Simulation summary

Crystal  Symmetry  System  Functional  Calculated electronic band gap [eV]
Ga2Y3N5 (gallium yttrium nitride)  R3m  -  DFT-HSE06  2.1
Ta-Cu compound TaCu3  Pm-3m  lattice fixed to that of VCu3  DFT-HSE06  0.0